Calculated properties

We ran PBEsol ΔSCF on r²SCAN+rVV10 geometries on a C atom (in C9H17HfN2O3; bonded to 3 H and N; one of 4 alike) of the adsorbed product of the step O-Hf(C5H5)(NMe2)2* + O3 → O-Hf(NMe2)2(C5H5O3)* (earlier: HfCp(NMe2)3 binds at O-H and loses NMe2 as HNMe2) on OH-terminated α-cristobalite SiO₂(101) bearing 4.9 single Si–OH groups per square nanometer (at a coverage of 0.61/nm²) (remark: not checked against measurements; the product may have lower forms) and found that its C 1s core-level shift relative to C bonded to 3 H and one N in gas-phase CpHf(NMe2)3 is 0.27 eV.